Calculated properties

* Ba2Ge3O8 (P21/c): r²SCAN0 enthalpy of formation -2.37 eV per atom
* Au4Ba5 (Cmce, No. 64): DFT (r2SCAN) enthalpy of formation -0.72 eV per atom